Simulation summary

Calculations on a neutral indium monovacancy in SrIn2N2 in P6_3/mmc, No. 194 (relative to the pure elements, supercell of 40 atoms) with PET-OMat-S+D3(BJ) (machine-learned potential) yield an energy of formation of 4.19 eV.
Calculations on the (100) surface of FrLiHgSe2 in I-4m2 (4.4 Å film) with r2SCAN yield a calculated band-gap energy of 1.98 eV.
Calculations on MnNiCl6 in P-31m, No. 162 with r2SCAN yield a calculated largest eigenvalue gap in the neighborhood of the Fermi level of 0.941 eV and a calculated energy separation between the highest filled and lowest empty states of 0.941 eV.
With HSE06, we obtain for a BeZnS2(100) slab in Pmn2_1, No. 31 (thickness t = 10.8 Å) a calculated minimum vertical band gap of 4.173 eV.